Simulation summary

Compound; Symmetry; Case; Theory; Remark; top zone-centre optical mode [cm^-1]
monoclinic LuY3B4; Cm; +1.6% (001) biaxial strain; GGA-PBEsol; without LO-TO splitting; 910